First-principles data

Q: What does DFT (r2SCAN) give for phosphorus on the silicon site near the HfO2/silicon(001) interface (8.5 Å deep in Si, interface 1, top HfO2/Si(001) interface) (remark: one site in one model; shallow levels aren't counted)?
A: The most stable charge state over the full Si bandgap is 1 e.